## InGaAs2, (100) surface slab, approximately 12 Å in thickness, {11-20}-oriented in the parent hexagonal frame, antimony in place of the outermost arsenic
HSE06 results
theoretical smallest valence-to-conduction band gap at the same k-point: 1.659 eV

## AgInI2 in I4/mcm
PET-OMAD-S (machine-learned potential) results
average volume per atom: 31.3 Å³/atom

## WAlBi in I4mm, (100) facet, d_slab = 8.8 Å
PET-MAD-S 1.6 (machine-learned potential) results
surface energy σ: 1.46 J/m^2

## wurtzite AlP in P63mc, neutral missing Al atom, 48-atom supercell
r2SCAN+D3(BJ)-ATM results
maximum local spin moment: 0.312 μB

## InGa2Al3Te6, 2D sheet
r2SCAN results
remark: doubtful
VBM depth below vacuum: 5.28 eV

## TaCu in R-3m
MACE-MPA-0 (machine-learned potential) results
average volume per atom: 15.3 Å³/atom

## Si, (001) facet, H-terminated 6.8 Å slab
PBEsol results
theoretical smallest valence-to-conduction band gap at the same k-point: 1.554 eV
observed: bulk Si (Fd-3m): smallest direct gap = 3.4 eV (298 K, at Γ)

## InGaS3 in R3c, (11-20) facet, d_slab = 12.7 Å
r2SCAN+D3(BJ)-ATM results
remark: doubtful: it includes the strain energy of another functional's geometry
surface energy σ: 0.28 J/m^2

## HgZnTe2 in R3m, (11-20) facet, d_slab = 11.1 Å
HSEsol results
VBM depth below vacuum: 5.51 eV

## VWGe2Si2 in P4/mmm, (110) facet, d_slab = 9.1 Å
PBEsol results
surface energy σ: 2.20 J/m^2

## TiCrC2 in R-3m, (11-20) facet, d_slab = 5.9 Å
PBE results
remark: doubtful
work function φ: 4.02 eV

## Hf3C2N in C2/m, (100) surface, 6.8 Å film
PBE results
theoretical E_g: 0.00 eV

## MgCd3HgTe5 in Imm2
PBE+D4 results
theoretical width of the largest electronic gap close to E_F: 0.505 eV
theoretical energy gap between occupied and unoccupied states: 0.505 eV

## ZrTiO4 in C2/m, (100) facet, d_slab = 15.2 Å
PBE+U results
VBM depth below vacuum: 5.57 eV

## GaAl3S6 in Cm, (010) facet, d_slab = 3.6 Å
PET-MAD-S 1.6 (machine-learned potential) results
surface energy σ: 0.46 J/m^2

## CdHgSe2 in P3m1, (11-20) surface, 8.8 Å film
PBE results
E_vac − E_CBM: 4.60 eV